Simulation summary

1. (112̄0)-oriented BrHg₂P surface in R3m, no. 160, 6.5-Å-thick slab: PBE mean nearest-neighbour distance 2.476 Å, geometric slab thickness excluding atomic radii 4.965 Å, separation of the closest pair of atoms 2.403 Å
2. Ge₃O₈Si in C2/m, no. 12: r2SCAN calculated largest Eg near the Fermi energy 3.114 eV, calculated highest occupied to lowest unoccupied eigenvalue gap 3.114 eV
3. Li2MgBi in P4/mmm, Pb substituting for Bi, 1 in 8: RPBE (remark: doubtful) D(E) averaged from about 0.4 eV below to about 0.4 eV above EF 0.289 states/eV per atom
4. CuRh2Se4 in I41/amd, neutral Se interstitial, 28-atom cell: PBEsol max. displacement of host atoms 1.316 Å
5. (112̄0)-oriented Hg₂SSe surface in P3m1, no. 156, 8.5-Å-thick slab: PBE electron affinity χ 4.57 eV
6. AgIO₄ in I4̄2m, no. 121: PBE (remark: doubtful) enthalpy of formation -0.10 eV atom⁻¹
7. MgZnSnO4 in Imma: PBE transverse elastic wave velocity in the polycrystal 3.208 km/s, elastic-constant Debye temperature TD 470.0 K
8. HfZr2S4Se2 in Cm: PBE+D3(BJ) direction-averaged hole mass mh (harmonic mean) 0.370 m_0, isotropic shear modulus μ (Hill approximation) 27.07 GPa, VRH-averaged elastic modulus E 65.55 GPa, maximum zone-centre vibrational frequency of the computational cell 319.2 cm-1, mixing enthalpy with respect to C2/m Hf₃S₄Se₂ and C2/m Zr₃S₄Se₂ -0.547 meV per atom
9. As₃GaIn₅N₃ in P31m, no. 157: LDA elastic constant C33 166.1 GPa, elastic constant C44 23.46 GPa, Poisson's ratio (Voigt–Reuss–Hill average) 0.356, Vickers hardness HV from an empirical formula 3.981 GPa
10. As₃PTh₄ in Im3̄m, no. 229: PET-MAD-S 1.6 (machine-learned potential) enthalpy of formation -1.20 eV atom⁻¹
11. H₃Mg₃N in Pm3̄m, no. 221, cadmium replacing magnesium, 1 in every 12 substituted: SevenNet-l3i5 (machine-learned potential) substitutional energy 2.22 eV
12. BrCl₃Cs₆O in R3̄c, no. 167: SevenNet-0 (machine-learned potential) enthalpy of formation -1.73 eV atom⁻¹
13. CN₃Nb₂Ta₂ in C2/m, no. 12: PBEsol enthalpy of formation -1.16 eV atom⁻¹
14. (001)-oriented O₂Ti surface in Pnma, no. 62, 4.5-Å-thick slab: PBEsol mean nearest-neighbour distance 1.851 Å, geometric slab thickness excluding atomic radii 3.219 Å, separation of the closest pair of atoms 1.803 Å
15. C40 NbSi2 in P6222, (0001) surface, 4.4 Å film: PBE work function φ 4.42 eV; vs observed: NbSi2 (P6222): work function = 4.2 eV
16. GeNi₂Si in P2₁/m, no. 11: LDA (remark: doubtful: it includes the strain energy of another functional's geometry) enthalpy of formation -0.49 eV atom⁻¹
17. Al₅InN₆ in Cm, no. 8, lead replacing aluminum (site 4 of 5), 1 in every 10 substituted: PBEsol (remark: doubtful) substitutional energy 5.63 eV
18. cubic spinel CdIn₂O₄: PBEsol calculated bandgap energy 0.97 eV
19. AgFe₃Ni₂Pt₆ in C2/m, no. 12: MACE-MPA-0 (machine-learned potential) enthalpy of formation -0.13 eV atom⁻¹
20. Tl2ClBr in R-3m, (11-20) surface, 6.8 Å film: PBEsol mean nearest-neighbour distance 3.110 Å, geometric slab thickness excluding atomic radii 4.609 Å, separation of the closest pair of atoms 3.059 Å
21. CoFePt₂ in P4/mmm, no. 123, copper replacing iron, 1 in every 8 substituted: PBEsol substitutional energy 0.48 eV
22. BrGeNSn, two-dimensional crystal: PBE ionization energy 5.31 eV
23. GaInSe₂ in P6₃mc, no. 186, two-dimensional crystal, 2-layer-thick film: r2SCAN+D4 cleaving energy 0.22 J/m²
24. Al13In2GeP12As4 in P1: PBE0 calculated largest Eg near the Fermi energy 1.619 eV, calculated highest occupied to lowest unoccupied eigenvalue gap 0.000 eV